DFT results

## Ti/Ag(111) (single adatom, 1.5% biaxial compression)
r2SCAN+rVV10 results
shortest distance to an Ag atom at the most stable adsorption site: 2.73 Å
height above the topmost atom of the clean surface at the most stable adsorption site: 2.10 Å
Bader charge at the most stable site: 0.83 e
adatom spin moment magnitude (Hirshfeld) at the preferred adsorption site: 2.46 μ_B
energy of the hcp hollow relative to the fcc hollow: -0.003 eV